Computed values

Compound	Space group	Method	Shear modulus (Hill average) [GPa]	Young's modulus (Hill average) [GPa]	Highest zone-centre vibration of the computed cell [cm⁻¹]	Energy of mixing from V5Ge and Nb5Ge in the Cmmm structure [meV/atom]	Poisson's ratio (Hill average)	Longitudinal speed of sound in a polycrystal [km/s]
Nb3V2Ge	Cmmm, No. 65	PET-MAD-S 1.6 (machine-learned potential)	37.98	105.4	266.4	34.02	0.387	5.120